First-principles data

PET-OMat-S+D3(BJ) (machine-learned potential) gives orthorhombic Cs₂AuCl in Cmcm ((001) plane strained biaxially by +2.4%) a mean atomic volume of 42 Å³/atom.